DFT results

[HSE06] orthorhombic In8Ga4Sb9P3 in Fmm2 (remark: doubtful: it includes the strain energy of another functional's geometry): mixing energy relative to In2GaP3 and In2GaSb3 in the P-4m2 structure = 25.56 meV atom⁻¹